low-density a-InGaZnO4 model with ρ = 5.53 g·cm⁻³, O vacancy (charge +1; the missing O was bonded to 2 In and 2 Zn; nearest metals In at 1.9 Å, In at 2.2 Å, Zn at 2.4 Å, Zn at 3.1 Å and Zn at 3.6 Å) by HSE06 on r2SCAN geometries (remark: not checked against measurements; a learned potential made the glass; this form is never the stable one in HSE06) → overall ESR hyperfine broadening from In, Ga and H nuclei (standard deviation σ) 308.8 mT, RMS field spread σB of the whole In, Ga and H EPR hyperfine pattern about its center of gravity (largest single-nucleus contribution excluded) 112.6 mT, participation ratio (PR) of the spin density as a fraction of a roughly 170-atom cell 0.051